{"compound": "PdBaS2", "space_group": "Cmcm", "system": "Ba_{i} defect, Δμ at the growth limit of lowest defect ΔH_f", "method": "r²SCAN+rVV10 with HSE06 band edges", "remark": "further charges may be stable", "ΔE_f(q = +2) with the Fermi energy at the VBM [eV]": 1.30}
{"compound": "TaFeSr2O6", "space_group": "P21/c", "system": "(0 1 0)-oriented surface, 2 O termination above Sr2FeTaO2, from the bulk band edges", "method": "HSE06 hybrid DFT", "electron affinity χ [eV]": 3.59}
{"compound": "Sc4O", "space_group": "Cmce", "system": "(0 0 1)-oriented surface, O termination above Sc and, on the other side, Sc termination above 2 Sc", "method": "r2SCAN meta-GGA", "mean surface excess energy per unit area [J/m²]": 1.35, "mean tensile surface stress averaged over in-plane directions [N/m]": 0.3}
{"compound": "ordered Cd0.75Zn0.25O", "space_group": "Pmn21", "system": "v_{Cd} defect, site 2a: 0 0.16 0", "method": "r²SCAN with HSE06 band edges", "remark": "further charges may be stable", "ε(1-/2+) − E_v [eV]": 0.62, "E_c − ε(1-/2+) [eV]": 0.68, "ε(2-/1-) − E_v [eV]": 0.91, "E_c − ε(2-/1-) [eV]": 0.39}